| Compound | Space group | Functional | Result |
|---|---|---|---|
| Ni2Rh5Pt | I4/mmm | DFT (r2SCAN) | magnitude of the Ni spin magnetic moment with spin-orbit coupling 1.01 μ_B; magnitude of the Rh spin magnetic moment with spin-orbit coupling 0.52 μ_B; magnitude of the Pt spin magnetic moment with spin-orbit coupling 0.21 μ_B; total m<sub>s</sub> (with SOC) 4.58 μB per formula unit |
| AmIBr | Pnma | r2SCAN+rVV10 | magnitude of the Am spin magnetic moment with spin-orbit coupling 6.51 μ_B; total m<sub>s</sub> (with SOC) 6.87 μB per formula unit |